{"compound": "Fr2RbAt3", "space_group": "P-3m1", "method": "r2SCAN+rVV10 shifted to the HSE06 gap", "absorption threshold for vertical transitions at α = 1 μm⁻¹ [eV]": 3.83, "calculated blueshift of the absorption onset from the bandgap [eV]": 0.03, "absorption threshold for vertical transitions at α = 10 μm⁻¹ [eV]": 4.72, "direct-transition absorption coefficient α(589 nm) [per μm]": 0.00, "ideal solar conversion efficiency of a 0.5 micron thick PV cell without phonon-assisted absorption [%]": 0.2}